Calculated properties

When SnSi$_{2}$O$_{6}$ in Ima2 is calculated with HISS (remark: without LO-TO splitting), the top zone-centre optical mode is 1191 cm^-1.
When TiMoGe in P4/nmm is calculated with PBEsol (remark: without LO-TO splitting), the top zone-centre optical mode is 396 cm^-1.
When AuLi$_{4}$ in I4/mmm is calculated with HSE06 (remark: without LO-TO splitting), the top zone-centre optical mode is 410 cm^-1.
When GeZr2S3Se3 in P3m1 (+1.5% biaxial strain in the (10-10) plane) is calculated with r2SCAN+rVV10 (remark: without LO-TO splitting), the top zone-centre optical mode is 339 cm^-1.